* unsupported 6-cation-layer slab model of the rutile (P42/mnm) TiO2 (110) surface, Sr-doped on Ti sites in a 2×1 cell, 1 Sr and 1 O vacancy per 38 Å² cell, bare, dopants in the outermost cation layer: one-shot HSE06 on r2SCAN+rVV10 orbitals and geometries (remark: not checked against measurements) solution energy (taking up rock-salt SrO and giving off rutile TiO2) -0.554 eV per Sr